At the r2SCAN+rVV10 level, HfCl4 adsorbed on a full inhibitor layer of methanesulfonic acid (bound by MeSO3H + OH* → CH3SO3* + H2O; 3.4 per nm²) on amorphous SiO2 with 4.1 OH per nm² (1.45 nm² cell) (remark: not checked against measurements; one patch of a glass that a learned potential made; the slab has a lower form) shows a molecular adsorption energy (negative if bound) of -1.33 eV.